TaBr* → Ta* + Br* on Si-terminated TaSi2(10-12) with 3.9 Cl/nm² precoverage, A = 1.53 nm² by RPBE//rev-vdW-DF2 (remark: only an estimate, as no saddle converged) → ΔE_TS relative to the clean surface (gas-phase reference for both) 0.73 eV
reaction Rh(acac)(cod)* → Rh(CH3C(O)CHC(CH2)O)(cod)* + H* on Rh(211) precovered with 7.9 NH per nm², 1.78 nm² cell, acac: acetylacetonate, cod: 1,5-cyclooctadiene by r²SCAN+rVV10//rev-vdW-DF2 (remark: the same calculation in rev-vdW-DF2 missed its lab check on clean surfaces' barriers; the clean surface was searched harder than the layer; the slab's lower magnetic state isn't used; it binds differently on the clean surface) → ΔE_TS relative to the clean surface (gas-phase reference for both) 3.36 eV